amorphous SiO2 with 4.1 Si-CH3 per nm², C atom (in C5H2F6O2; bonded to 3 F and C; one of 2 alike) of reacted hexafluoroacetylacetone (enol) (turned into C6H5F6O2 (with CH3 from the slab, on Si)), coverage 0.69 per nm² / PBEsol ΔSCF on r2SCAN+rVV10 geometries (remark: not checked against measurements; one small patch, and a learned potential made the glass; other products may be lower) / C 1s core-level shift relative to C bonded to 3 F and C in gas-phase Hhfac, averaged over 2 such atoms -1.59 eV
orthorhombic niobium boride Nb5B6 (Cmmm, #65), in the setting with a < b / PBEsol + Boltzmann transport (remark: the same calculation in r2SCAN missed its lab check) / electrical resistivity due to phonon scattering at 373 K, current along a 13.7 μΩ cm / b-axis phonon-limited resistivity at 373 K 15.4 μΩ cm / electrical resistivity due to phonon scattering at 373 K, current along c 17.3 μΩ cm / direction-averaged phonon-limited resistivity at 373 K 15.3 μΩ cm
dissociation of adsorbed CH2CH2I into adsorbed C2H4 and I on Pt(111) / r2SCAN+rVV10//rev-vdW-DF2 (remark: not checked against measurements) / ΔE of reaction with adsorbates at infinite separation -1.60 eV
Mo3Si (Pm-3n), Ti migration by the vacancy mechanism, on Mo's site, paired with a vacancy of Mo / r2SCAN (remark: this method missed its lab check) / Q at fixed vacancy concentration 3.29 eV
glassy La2Hf2O7, reaction Hf-O + H2O → Hf-OH + H-O of one molecule with one Hf-O bond, for one 2.03 Å Hf–O bond chosen for a low-energy transition state, attacked Hf bonded to 6 O, leaving O bonded to 1 Hf and 3 La at 87°, 95° and 96° to that bond / PBE0-D3(BJ) on r2SCAN+rVV10 geometries (remark: a learned potential made the glass) / calculated E_g (Γ point, unreacted cell without the molecule) 6.05 eV
(0001)-oriented AlN with three-quarters of a monolayer of fluorine atoms, referenced to the topmost aluminum layer, C atom (bonded to H and 2 C) of intact adsorbed acetylacetone (enol), adsorbate coverage of 1.00 per nm² / r2SCAN on r2SCAN+rVV10 geometries (remark: the slab has an unscreened polarization field; a bond of the surface opens) / ground-state q_Bader(C) 0.26 e / Bader charge on C in the core-hole state, including the charge of the hole -1.22 e / increase in the adsorbate's Bader electron population with the core hole (an overestimate of the charge transfer) 0.13
H/WSi2(112) (tetragonal, Si termination, O precoverage 14.5 nm⁻²), surface cell area 1.24 nm² / r2SCAN+rVV10//rev-vdW-DF2 (remark: the same calculation in rev-vdW-DF2 missed its lab check on clean surfaces; the surface itself rearranges; the layer rearranges into a lower form than its reference; may include a further rebuilding of the surface) / formation energy relative to H2(g) -0.66 eV / change in adsorption energy relative to the clean surface (positive = weaker binding) 0.03 eV
wet-etch step in which aqueous HF2⁻ breaks the Ga-N bond of the GaN cluster model GaF2(H2O)-NHGa(OH)2(H2O), with 3 extra explicit water molecules and 1 M etchant, route where the new group first attaches to the metal / ωB97M-V/SMD//B3LYP-D4 (remark: this method missed its lab check; rough, as its top isn't a saddle; the metal has fewer neighbors than in many solids, so may react far more easily than its film; the metal may hold too few waters; ωB97M-V's barriers on metals are below measured ones; forms with a further bridge, which can be much lower, were left out) / electronic part (gas phase) of the Gibbs activation barrier at 25 °C 66.7 kJ mol⁻¹ / solvation part of ΔG_act (continuum model, T = 25 °C) 3.2 kJ mol⁻¹ / zero-point component ΔE_ZPE of the Gibbs activation energy at 25 °C -10.3 kJ mol⁻¹ / thermal enthalpy term in the activation free energy at 25 °C 2.6 kJ mol⁻¹ / entropy correction (-TΔS) to the Gibbs activation energy at 25 °C -5.8 kJ mol⁻¹
α-Ga2O3 (R-3c) with a 3.12% Ti fraction on the Ga sublattice (1.3×10²¹ cm⁻³), neutral dopant array, unrelaxed cell (undoped r2SCAN lattice), site symmetry 1, SOC off / LAK on r2SCAN geometries (remark: not checked against measurements; another form is close in energy, and other methods may prefer it) / projection of the CBM state onto Ti 0.6 % / minority-spin CBM minus majority-spin CBM 0.006 eV
fluorinated wurtzite ZnO(10-10), with 11.9 F per nm², surface O atom (bonded to 3 Zn; 2.7 Å below the adsorbate-free surface's top heavy atom) beside reacted GaMe3 (split into C2H6Ga (on F and O) and CH3 (on Zn)), coverage 0.75 per nm² / PBEsol ΔSCF on r2SCAN+rVV10 geometries (remark: its lab check passed, but had no case like this; the surface is metastable, as it has a lower form; other products may be lower) / O 1s core ionization energy (relative to the vacuum level of the surface with no adsorbate, calibrated using one experimental peak) 536.23 eV / O 1s CLS relative to the substrate component -0.96 eV
dissociation of adsorbed SiH3Cl into SiH2Cl* and H* on Si-terminated TaSi2(10-12) bearing 3.9 N(CH3)2 per nm², surface cell area 1.53 nm² / harmonic transition-state theory on RPBE//rev-vdW-DF2 (remark: the surface itself rearranges; the layer rearranges into a higher form than its reference, and a lower one may exist; the saddle has no imaginary mode on a rigid slab) / log10(k_rev/s⁻¹) at 300 °C, per site at unit coverages 8.8
aqueous H2O2 etch step on an oxidized Ti nitride surface (cluster TiF3-NH2, Ti-N bond broken, O-O bond kept), with 3 extra explicit water molecules and 1 M etchant, route where the new group first attaches to the metal / ωB97M-V/C-PCM//B3LYP-D4 (remark: this method missed its lab check; the change with temperature is unreliable; the metal has fewer neighbors than in many solids, so may react far more easily than its film; the metal may hold too few waters; ωB97M-V's barriers on metals are below measured ones) / decadic logarithm of the Eyring–Polanyi rate per bond in s⁻¹ at 80 °C with etchant at 1 mol dm⁻³ 6.9
bare WC(0001), ending in W, ordered monolayer of the thiol C6H6S (R-SH → RS* + ½ H2, R = phenyl), 4.55 molecules per nm², 2 per cell / BEEF-vdW on rev-vdW-DF2 geometries (remark: this kind of calculation missed its lab check; such changes were mostly too negative) / ΔWF upon coating -2.09 eV
interstitial O in amorphous In-Ga-Zn oxide (In:Ga:Zn = 1:2:1), mean over sites / HSE06 (remark: a learned potential made the glass; not checked against measurements; it may sooner change its charge at some sites; a lower hop is often missed) / lowest single-hop barrier (charge -2, the spare oxide ion moves on) 0.90 eV
3C-silicon carbide, point defect Br_C, q = +1, defect density 1×10²⁰ cm⁻³, without phonon-carrier scattering / PBEsol (partly with r2SCAN force constants) + T-matrix and Boltzmann transport (remark: the same calculation in r2SCAN missed its lab check on dopants that give free carriers; the defect's scattering is probably a little low; may not be converged in the phonon mesh; from a small supercell, whose images affect the defect strongly) / lattice thermal conductivity reduction at 300 K 62 % / thermal resistivity increment ΔW (300 K) 3.4 m K/kW
zinc-blende Ge0.5Si0.5, point defect Na_Si, ordered structure, neutral charge state with 1 unpaired electron / HSE06 (remark: rough, as its spin state depends on the k-points; rough, as an atom is too loosely held to be harmonic) / k_stretch(Na–Ge) for the Ge closest to Na among those adjacent to it or to its initial site 3.5 eV/Å² / k_stretch(Na–Ge) for the 2nd–4th closest Ge to Na among those adjacent to it or to its initial site 2.7 eV/Å²
beta-Si3N4 (P63/m), As on N's site, 6h N site, charge -2, As relaxed off the site, no free-carrier scattering, averaged over directions / HSE06 (partly with r2SCAN force constants) + T-matrix and Boltzmann transport (remark: the same calculation in r2SCAN missed its lab check on dopants that give free carriers; the defect's scattering is probably a little low; may not be converged in the phonon mesh; this method makes the pure crystal's conductivity far too high) / κ_L at 300 K with 1 × 10¹⁷ defects/cm³ 203 W/(m K) / lattice thermal conductivity κ_L (300 K, 1e18 defects/cm³) 194 W/(m K) / phononic thermal conductivity at 300 K with 1 × 10¹⁹ defects per cubic centimetre 144 W/(m K) / lattice thermal conductivity κ_L (300 K, 1e20 defects/cm³) 62.2 W/(m K)
gas-phase protolysis MgCp2 + HCl → MgCpCl + CpH / r2SCAN-D4//ωB97X-D3(BJ) / enthalpy of reaction at 298 K -41.0 kJ mol⁻¹
aminated monoclinic HfO2(001), with 3.8 bridging NH2 and 3.8 bridging OH per nm², then modified (added HCl: 5.7 per nm²), recoil ejection of NH4 from the surface, outward-normal kick to the whole NH4, not covalently bound, N 0.54 Å below the topmost atom, 1.06 nm² surface cell at 0 K / r2SCAN molecular dynamics (remark: not checked against measurements) / kinetic energy left in the outward centre-of-mass motion of NH4 once free of the surface, estimated for a recoil of 8.127 eV 1.87 eV
ordered Hf0.5Zr0.5O2 (Pc, #7), W_Hf-La_Hf complex, polar orthorhombic phase, Hf and Zr in alternate (001) planes, charge -2, spin 3/2, about C1 symmetry, nucleus: Zr with 7 O at 2.08 to 2.22 Å, 3.43 Å from the atom with the most spin / PBEsol on HSE06 geometries (remark: hardly checked against measurements for such a metal; the isotropic part lacks core polarization) / b(⁹¹Zr) (axial hf coupling, A∥ = a + 2b) -0.35 MHz
initially bare Al(110), then modified (added F: 6.7 per nm²), recoil ejection of F from the surface, kick along the outward normal to the F atom, which has 1 F-Al bond to the surface and is outermost, 0.90 nm² cell at 0 K / r2SCAN molecular dynamics (remark: not checked against measurements) / estimated outward kinetic energy E_k retained by the fluorine atom after ejection by a recoil of 8.173 eV 0.08 eV / estimated outward kinetic energy E_k retained by the fluorine atom after ejection by a recoil of 10.42 eV 2.73 eV
gaseous Mn(CO), name: carbonylmanganese / binary-encounter-Bethe (BEB) theory on G0W0 levels//ωB97X-D3(BJ) (remark: not checked against measurements) / total electron ionization cross section at 8 eV 0.281 Å² / total electron ionization cross section at 10 eV 1.17 Å² / total electron ionization cross section at 12 eV 1.94 Å² / total electron ionization cross section at 15 eV 2.86 Å² / total electron ionization cross section at 20 eV 4.28 Å² / total electron ionization cross section at 30 eV 6.08 Å²
CH4 on the Ni/Si-terminated (111) surface of NiSi at an initial CH3 coverage of 5.2 nm⁻², surface cell area 1.16 nm² / rev-vdW-DF2 (remark: this method missed its lab check on clean surfaces) / adsorption energy E_ads (negative = bound) -0.17 eV / change in adsorption energy relative to the clean surface (positive = weaker binding) -0.01 eV
orthorhombic zirconium disilicide (Cmcm, #63), point defect S_i, energetically most favorable site, gaseous S2 as the S reservoir / RPBE on rescaled r2SCAN geometries (remark: not checked against measurements) / solution energy E_sol excluding zero-point energy 2.77 eV / dissolution energy with r2SCAN zero-point correction 2.79 eV
transition state of the gas-phase protolysis SiH(N(CH3)2)3 + HBr → SiHBr(N(CH3)2)2 + HN(CH3)2, step 2 of the 2-step path with 2S+1 = 1 / ωB97X-D3(BJ) / imaginary-mode wavenumber (magnitude) 50 cm-1 / sum of Hirshfeld charges on the atoms of the first reactant 0.21 e
α-alumina, V_Al-Ga_Al complex, charge 0, spin 3/2, about C1 symmetry, nucleus: Al with 6 O at 1.82 to 1.98 Å, 4.69 Å from the atom with the most spin, mean of 2 alike / DD-PBE0 on HSE06 geometries (remark: a state with opposed spins is lower; the ground state is unsure; the isotropic part lacks core polarization) / a_iso(²⁷Al) -8.51 MHz / ²⁷Al anisotropic hyperfine constant b (A∥ = a + 2b) 0.51 MHz
magnesium oxide, point defect Os_Mg, charge +3, spin 3/2, about Oh symmetry, nucleus: O with 6 Mg at 2.08 to 2.14 Å, 3.6 Å from the atom with the most spin, mean of 8 alike / HSE06 / Fermi contact hyperfine coupling a_iso of ¹⁷O -0.40 MHz / axial component of the ¹⁷O hyperfine tensor, (A∥ − A_iso)/2 -0.24 MHz / ¹⁷O C_Q -0.07 MHz / net spin within the atom's Voronoi cell 0.003 electrons / p-projected spin magnetization within the atom's PAW sphere 0.003 electrons
amorphous ternary oxide containing indium and zinc in a mole ratio of 2 to 1, O atom (bonded to 2 In and 2 Zn; 3.61 Å from the defect) at an O vacancy (charge 0; the missing O was bonded to 3 In; nearest metals In at 1.7 Å, In at 2.3 Å, In at 2.5 Å, In at 3.0 Å and In at 3.2 Å) / HSE06 on r2SCAN geometries (remark: such values missed their lab check; a learned potential made the glass; the structure isn't a minimum in HSE06; the sign means little, as η is near 1) / ¹⁷O QCC (C_Q) 1.66 MHz
Ir(111), with a quarter layer of O in fcc hollows (2×2), surface O atom (bonded to Ir, and to Ti of the adsorbate; 0.7 Å above the adsorbate-free surface's top heavy atom) beside intact adsorbed TiF4, coverage 0.98 per nm² / RPBE ΔSCF on r2SCAN+rVV10 geometries (remark: its lab check passed, but had no case like this; partly dissociated, with a bond stretched by over 18%; a bond of the surface opens) / E_B(O 1s) (E_F = 0, calibrated to one experimental line) 529.21 eV
sodium- and indium-codoped wurtzite ZnO, with 16.7% and 16.7% of cation sites occupied, respectively, zero stress, single Zn32Na8In8O48 SQS, lowest-energy unconstrained switching path found, 48 f.u. reversed / r2SCAN+rVV10 / volume per cation site (TS) 24.38 Å^3 / axial ratio c/a at the transition state 1.290 / calculated energy band gap (at the transition state) 0.69 eV
magnesium- and hafnium-codoped wurtzite GaN, with 16.7% and 16.7% of cation sites occupied, respectively, (0001) epitaxial film, 0% biaxial strain, alloy modeled by one Ga32Mg8Hf8N48 SQS, polarization reversal of 48 formula units along the lowest path found without constraints / r2SCAN+rVV10 (remark: not checked against measurements) / barrier height for polarization switching 89.6 meV per formula unit
H_i near the SiO2/4H-SiC(0001) and (000-1) interfaces (structure model 3), 2.0 Å from interface 2 on the amorphous SiO2 side, C face (000-1) of 4H-SiC, q = +1: 1 C bonds, q = -1: 1 C bonds / TASK (remark: one site in one model; includes a wider rearrangement of the stack; its rebonding leaves an atom further out short of a bond; the H stays a proton, with its electrons on the stack's own atoms; its depth differs with its charge; the same calculation in HSE06 missed its lab check) / disproportionation energy U_eff for 2 D^q → D^(q+1) + D^(q−1), q = 0 -0.20 eV